Calculated properties

compound  symmetry  method  result
Zr2VMn3  P63/mmc  r2SCAN  average volume of zirconium atoms by Bader partitioning 16.2 Å^3; average volume of vanadium atoms by Bader partitioning 14.9 Å^3; average volume of manganese atoms by Bader partitioning 17.3 Å^3
MgHg4S5  I-4m2  r2SCAN+rVV10  average volume of magnesium atoms by Bader partitioning 6.4 Å^3; average volume of mercury atoms by Bader partitioning 25.1 Å^3; average volume of sulfur atoms by Bader partitioning 28.5 Å^3
InBi4  C2/m  r2SCAN+rVV10  average volume of indium atoms by Bader partitioning 27.6 Å^3; average volume of bismuth atoms by Bader partitioning 35.1 Å^3
KTl2OsCl8  P2/m  r2SCAN+rVV10  average volume of potassium atoms by Bader partitioning 22.3 Å^3; average volume of thallium atoms by Bader partitioning 30.2 Å^3; average volume of osmium atoms by Bader partitioning 13.2 Å^3; average volume of chlorine atoms by Bader partitioning 30.3 Å^3
BaFe2H6  P6/mmm  r2SCAN  average volume of barium atoms by Bader partitioning 25.4 Å^3; average volume of iron atoms by Bader partitioning 12.7 Å^3; average volume of hydrogen atoms by Bader partitioning 7.0 Å^3
Ca2Au4GaAl3  P-4m2  r2SCAN  average volume of calcium atoms by Bader partitioning 14.3 Å^3; average volume of gold atoms by Bader partitioning 32.0 Å^3; average volume of gallium atoms by Bader partitioning 16.9 Å^3; average volume of aluminum atoms by Bader partitioning 9.3 Å^3
CdZnSe2  I-42d  r2SCAN+rVV10  average volume of cadmium atoms by Bader partitioning 21.7 Å^3; average volume of zinc atoms by Bader partitioning 14.7 Å^3; average volume of selenium atoms by Bader partitioning 32.2 Å^3
Y2Zn2Ga3  Cmcm  r2SCAN  average volume of yttrium atoms by Bader partitioning 16.5 Å^3; average volume of zinc atoms by Bader partitioning 17.4 Å^3; average volume of gallium atoms by Bader partitioning 22.5 Å^3
CaMgPb  Pnma  r2SCAN  average volume of calcium atoms by Bader partitioning 16.3 Å^3; average volume of magnesium atoms by Bader partitioning 9.2 Å^3; average volume of lead atoms by Bader partitioning 57.8 Å^3
BaTiOF4  Pbcm  r2SCAN  average volume of barium atoms by Bader partitioning 23.2 Å^3; average volume of titanium atoms by Bader partitioning 6.6 Å^3; average volume of oxygen atoms by Bader partitioning 13.7 Å^3; average volume of fluorine atoms by Bader partitioning 13.6 Å^3
K2AuSb  Cmcm  r2SCAN+rVV10  average volume of potassium atoms by Bader partitioning 23.6 Å^3; average volume of gold atoms by Bader partitioning 36.5 Å^3; average volume of antimony atoms by Bader partitioning 47.7 Å^3
Tl2Ta2(HP5O16)(PO4)2  P21/m  r2SCAN  average volume of thallium atoms by Bader partitioning 30.3 Å^3; average volume of tantalum atoms by Bader partitioning 8.8 Å^3; average volume of hydrogen atoms by Bader partitioning 1.6 Å^3; average volume of phosphorus atoms by Bader partitioning 2.9 Å^3; average volume of oxygen atoms by Bader partitioning 16.8 Å^3
Pd4Au5Zn  P4/mmm  r2SCAN  average volume of palladium atoms by Bader partitioning 15.2 Å^3; average volume of gold atoms by Bader partitioning 17.8 Å^3; average volume of zinc atoms by Bader partitioning 10.8 Å^3
Ca2Pd3Ga9  C2/c  r2SCAN  average volume of calcium atoms by Bader partitioning 13.2 Å^3; average volume of palladium atoms by Bader partitioning 20.3 Å^3; average volume of gallium atoms by Bader partitioning 17.0 Å^3
Cu2NiF8  P21/c  r2SCAN+U  average volume of copper atoms by Bader partitioning 8.6 Å^3; average volume of nickel atoms by Bader partitioning 8.4 Å^3; average volume of fluorine atoms by Bader partitioning 12.9 Å^3
CaIn8Bi6  R-3  r2SCAN+rVV10  average volume of calcium atoms by Bader partitioning 16.6 Å^3; average volume of indium atoms by Bader partitioning 29.4 Å^3; average volume of bismuth atoms by Bader partitioning 38.3 Å^3
DyNi2B2  C2/c  r2SCAN  average volume of dysprosium atoms by Bader partitioning 15.2 Å^3; average volume of nickel atoms by Bader partitioning 12.8 Å^3; average volume of boron atoms by Bader partitioning 9.4 Å^3
Pd4Au3Ga  I4/mmm  r2SCAN  average volume of palladium atoms by Bader partitioning 15.4 Å^3; average volume of gold atoms by Bader partitioning 17.5 Å^3; average volume of gallium atoms by Bader partitioning 12.0 Å^3
Sc2Fe3Ga4  Fmmm  r2SCAN  average volume of scandium atoms by Bader partitioning 11.4 Å^3; average volume of iron atoms by Bader partitioning 14.5 Å^3; average volume of gallium atoms by Bader partitioning 18.1 Å^3
KTl2In3F12  R-3m  r2SCAN  average volume of potassium atoms by Bader partitioning 19.3 Å^3; average volume of thallium atoms by Bader partitioning 35.5 Å^3; average volume of indium atoms by Bader partitioning 11.2 Å^3; average volume of fluorine atoms by Bader partitioning 16.7 Å^3
C6H10O3  P32  r2SCAN+rVV10  average volume of carbon atoms by Bader partitioning 7.5 Å^3; average volume of hydrogen atoms by Bader partitioning 6.3 Å^3; average volume of oxygen atoms by Bader partitioning 16.1 Å^3
Zr2ON2  I4/mmm  r2SCAN  average volume of zirconium atoms by Bader partitioning 12.3 Å^3; average volume of oxygen atoms by Bader partitioning 23.4 Å^3; average volume of nitrogen atoms by Bader partitioning 18.8 Å^3
ScRuRhSi2  I-4m2  r2SCAN  average volume of scandium atoms by Bader partitioning 11.5 Å^3; average volume of ruthenium atoms by Bader partitioning 19.8 Å^3; average volume of rhodium atoms by Bader partitioning 19.5 Å^3; average volume of silicon atoms by Bader partitioning 13.5 Å^3
ScCu3Zn6  P21/c  r2SCAN  average volume of scandium atoms by Bader partitioning 12.0 Å^3; average volume of copper atoms by Bader partitioning 14.3 Å^3; average volume of zinc atoms by Bader partitioning 14.8 Å^3
C11H13NO4  P-1  r2SCAN+rVV10  average volume of carbon atoms by Bader partitioning 8.7 Å^3; average volume of hydrogen atoms by Bader partitioning 5.9 Å^3; average volume of oxygen atoms by Bader partitioning 15.6 Å^3; average volume of nitrogen atoms by Bader partitioning 13.0 Å^3
GeV2O4F2  Pnma  r2SCAN+U  average volume of germanium atoms by Bader partitioning 7.9 Å^3; average volume of vanadium atoms by Bader partitioning 7.8 Å^3; average volume of oxygen atoms by Bader partitioning 13.5 Å^3; average volume of fluorine atoms by Bader partitioning 12.9 Å^3
Sc2FeAu  P4/mmm  r2SCAN  average volume of scandium atoms by Bader partitioning 11.2 Å^3; average volume of iron atoms by Bader partitioning 21.9 Å^3; average volume of gold atoms by Bader partitioning 26.9 Å^3
C13H14O3S  P-1  r2SCAN+rVV10  average volume of carbon atoms by Bader partitioning 9.3 Å^3; average volume of hydrogen atoms by Bader partitioning 6.4 Å^3; average volume of oxygen atoms by Bader partitioning 16.4 Å^3; average volume of sulfur atoms by Bader partitioning 26.5 Å^3
MgGeBr4  C2/m  r2SCAN+rVV10  average volume of magnesium atoms by Bader partitioning 6.0 Å^3; average volume of germanium atoms by Bader partitioning 17.3 Å^3; average volume of bromine atoms by Bader partitioning 36.0 Å^3
Zr2NiGeSi  C2/m  r2SCAN  average volume of zirconium atoms by Bader partitioning 14.9 Å^3; average volume of nickel atoms by Bader partitioning 14.4 Å^3; average volume of germanium atoms by Bader partitioning 21.5 Å^3; average volume of silicon atoms by Bader partitioning 16.3 Å^3
Cu6MgOF11  P1  r2SCAN+U  average volume of copper atoms by Bader partitioning 10.5 Å^3; average volume of magnesium atoms by Bader partitioning 4.4 Å^3; average volume of oxygen atoms by Bader partitioning 14.4 Å^3; average volume of fluorine atoms by Bader partitioning 13.6 Å^3
Ir4Al8B  I41/acd  r2SCAN  average volume of iridium atoms by Bader partitioning 33.7 Å^3; average volume of aluminum atoms by Bader partitioning 6.0 Å^3; average volume of boron atoms by Bader partitioning 7.8 Å^3